amorphous ternary oxide containing gallium and zinc in a mole ratio of 1 to 5, Zn atom (neighbours O at 1.93, 1.95 and 2.03 Å; H at 1.64 Å; nearest metal Zn at 2.58 Å; 1.64 Å from the defect) at interstitial H (charge -1; as H on metal; nearest metals Zn at 1.6 Å, Zn at 1.7 Å, Zn at 3.1 Å, Zn at 3.5 Å and Ga at 3.5 Å); HSE06 on r2SCAN geometries (remark: such values missed their lab check; a learned potential made the glass; usually not the lowest form at this charge; includes a lasting rearrangement of the glass; the sign means little, as η is near 1); ⁶⁷Zn quadrupole coupling C_Q (eQV_zz/h) 18.3 MHz; electric-field-gradient (EFG) asymmetry η 0.91
amorphous 1:4:1 indium-gallium-zinc oxide, Zn atom (bonded to 5 O; 3.92 Å from the defect) at an O vacancy holding one H (charge -1; as H on metal; the missing O was bonded to 1 In, 2 Ga and 1 Zn; nearest metals Ga at 1.7 Å, Zn at 2.1 Å, In at 2.3 Å, Ga at 2.6 Å and Ga at 3.4 Å); HSE06 on r2SCAN geometries (remark: such values missed their lab check; a learned potential made the glass; metals trap two of the electrons, and in HSE06 such forms are almost never as stable as charge +1; includes a lasting rearrangement of the glass); ⁶⁷Zn quadrupole coupling C_Q (eQV_zz/h) 22.2 MHz
amorphous ternary oxide containing indium and zinc in a mole ratio of 2 to 1, Zn atom (bonded to 4 O; 3.87 Å from the defect) at an O vacancy (charge 0; the missing O was bonded to 3 In and 1 Zn; nearest metals Zn at 1.8 Å, In at 1.8 Å, In at 2.5 Å, In at 2.7 Å and Zn at 3.8 Å); HSE06 on r2SCAN geometries (remark: such values missed their lab check; a learned potential made the glass); ⁶⁷Zn quadrupole coupling C_Q (eQV_zz/h) 24.4 MHz
amorphous In-Ga-Zn oxide (In:Ga:Zn = 2:3:1), Zn atom (bonded to 4 O; 2.84 Å from the defect) at interstitial H (charge -1; as a hydroxyl; nearest metals Ga at 2.4 Å, Ga at 2.8 Å, Zn at 2.8 Å, In at 2.9 Å and In at 3.1 Å); DFT (r2SCAN) (remark: such values missed their lab check; a learned potential made the glass; it may ionize in a larger cell; metals trap two of the electrons, and in HSE06 such forms are almost never as stable as charge +1; includes a lasting rearrangement of the glass); ⁶⁷Zn quadrupole coupling C_Q (eQV_zz/h) 17.7 MHz; electric-field-gradient (EFG) asymmetry η 0.45